{"compound": "hexagonal La3AuAl3Si2", "space_group": "P-62m, no. 189", "method": "PBEsol", "C33 [GPa]": 156.1, "C44 [GPa]": 72.97, "ν (Hill average)": 0.311, "polycrystalline P-wave velocity [km/s]": 4.475, "transverse wave speed cT in a polycrystalline solid [km/s]": 2.345, "ΘD (elastic) [K]": 279.1}
{"compound": "tetragonal La3AuZn2", "space_group": "P4/mmm, no. 123", "method": "PBEsol", "C33 [GPa]": 74.68, "C44 [GPa]": 29.73, "ν (Hill average)": 0.329, "polycrystalline P-wave velocity [km/s]": 3.313, "transverse wave speed cT in a polycrystalline solid [km/s]": 1.671, "ΘD (elastic) [K]": 190.0}